| Formula | System | Theory | Remark | Result |
|---|---|---|---|---|
| amorphous In-Ga-Zn-O (In:Ga:Zn = 3:2:1) | In atom (with a share of the trapped electrons; neighbours O at 2.06, 2.20, 2.25, 2.26 and 2.42 Å; nearest metal In at 2.93 Å; 3.33 Å from the defect) at an O vacancy holding one H (charge -1; as H on metal; the missing O was bonded to 2 In and 1 Ga; nearest metals Ga at 1.9 Å, In at 2.3 Å, In at 2.3 Å, In at 3.3 Å and In at 3.5 Å) | r2SCAN meta-GGA | such values missed their lab check, which had only other elements; a learned potential made the glass; it may ionize in a larger cell; metals trap two of the electrons, and in HSE06 such forms are almost never as stable as charge +1 | ¹¹⁵In NQCC (C_Q) -176 MHz; EFG asymmetry parameter η 0.75 |
| amorphous indium zinc oxide with an atomic In:Zn ratio of 1:2 | In atom (bonded to 6 O; 3.78 Å from the defect) at an O vacancy holding two H (charge 0; as two H on metals; the missing O was bonded to 2 In and 2 Zn; nearest metals Zn at 1.9 Å, In at 2.4 Å, Zn at 2.6 Å, In at 2.8 Å and Zn at 3.0 Å) | LAK on r2SCAN geometries | such values missed their lab check, which had only other elements; a learned potential made the glass | ¹¹⁵In NQCC (C_Q) -172 MHz |